Simulation summary

Na2BaNI (P4/mmm) by PBEsol => DOS within ~0.2 eV of E_F 0.314 states/eV per atom, polycrystalline shear modulus in the Voigt-Reuss-Hill approximation 22.05 GPa, Hill-averaged Young's modulus 53.72 GPa, single-crystal elastic constant C11 53.75 GPa, single-crystal elastic constant C12 24.87 GPa, single-crystal elastic constant C13 11.96 GPa